When an interstitial O2 molecule in a-InZnO with In:Zn = 1:2 (at a void-edge site hosting molecular O2 (S = 1) at q = 0, neither O coordinated to a metal, EF = EC, O2 gas reference) is calculated with DD-PBE0 (remark: a learned potential made the glass; not checked against measurements, and a related check on crystals missed; without dispersion; one site in one model), the ΔEf (charge 0) is 1.25 eV, the ΔEf (charge -1) is 0.41 eV and the ΔEf (charge -2) is -0.61 eV. When interstitial O in non-crystalline In-Zn oxide of metal ratio In:Zn = 1:1 (at a site where it rests at charge 0 as a peroxide ion, with O bonded to In at 2.19 Å, In at 2.23 Å, In at 2.30 Å, and O bonded to Zn at 1.99 Å, In at 2.27 Å, Fermi level at the conduction band minimum, against ½O2) is calculated with DFT-r2SCAN (remark: a learned potential made the glass; not checked against measurements, and a related check on crystals missed; one site in one model), the ΔEf (charge 0) is 0.89 eV. We ran HSE06 (relaxed in HSE06) on (O2)_i in a-Ga2O3 (at a void-edge site hosting molecular O2 (S = 1) at q = 0, neither O coordinated to a metal, EF = EC, O2 gas reference) (remark: a learned potential made the glass; not checked against measurements, and a related check on crystals missed; without dispersion; one site in one model) and found that its ΔEf (charge 0) is 1.75 eV, its ΔEf (charge -1) is 0.70 eV and its ΔEf (charge -2) is -0.91 eV. When Rh(CH3C(O)CHC(CH2)O) adsorbed on Si-terminated MnP-type RhSi(011) (axes b < a < c) is calculated with rev-vdW-DF2 (remark: this method missed its lab check), the reaction energy to form it from solid rhodium and gaseous CH4, H2O and H2 is 4.44 eV. We ran RPBE//rev-vdW-DF2 on SiH(ads) on NbSi2(10-12) with Si termination (remark: the same calculation in rev-vdW-DF2 missed its lab check) and found that its E_form using SiH4 gas and H2 gas as references is -0.47 eV. We ran RPBE//rev-vdW-DF2 on BN adsorbed on Ni/Si-terminated NiSi(111) (remark: the same calculation in rev-vdW-DF2 missed its lab check) and found that its formation energy (gas-phase references: BH3, NH3, H2) is -0.56 eV. When atomic O adsorbed on Al/Ni-terminated NiAl(110) precovered with 4.3 CO per nm² (slab area 0.94 × 10⁻¹⁴ cm² per cell) is calculated with RPBE//rev-vdW-DF2 (remark: the same calculation in rev-vdW-DF2 missed its lab check on clean surfaces), the E_form using H2O gas and H2 gas as references is -0.65 eV and the adsorption energy difference from the bare surface (positive if weaker) is -0.30 eV. We ran optB88-vdW//rev-vdW-DF2 on tmm adsorbed on Ru(0001) precovered with 9.8 O per nm² (1.02 nm² cell, tmm: trimethylenemethane) (remark: the same calculation in rev-vdW-DF2 missed its lab check on clean surfaces) and found that its E_form using CH4 gas and H2 gas as references is 2.53 eV and its adsorption energy difference from the bare surface (positive if weaker) is 0.39 eV. When Si-terminated PtSi(011) slab (axes b < a < c) carrying adsorbed CNH2 is calculated with r2SCAN+rVV10//rev-vdW-DF2 (remark: the same calculation in rev-vdW-DF2 missed its lab check; the surface itself rearranges), the formation energy (gas-phase references: CH4, NH3, H2) is 2.11 eV. When AlH3I(ads) on Al3Ti(110) with Al termination is calculated with optB88-vdW//rev-vdW-DF2 (remark: the same calculation in rev-vdW-DF2 missed its lab check; some starts fell apart, so it may be short-lived), the formation energy, ΔE_form, using solid Al, HI gas and H2 gas as references is -2.28 eV. When TiF adsorbed on the (131) surface of C54-phase TiSi2 with mixed Si/Ti termination (lattice parameters a < b < c) is calculated with RPBE//rev-vdW-DF2 (remark: the same calculation in rev-vdW-DF2 missed its lab check), the formation energy, ΔE_form, using solid Ti, HF gas and H2 gas as references is -1.99 eV. We ran optB88-vdW//rev-vdW-DF2 on OC(O)CFO on the (111) surface of copper (remark: the same calculation in rev-vdW-DF2 missed its lab check) and found that its formation energy relative to H2O(g), CH4(g), HF(g) and H2(g) is 3.82 eV.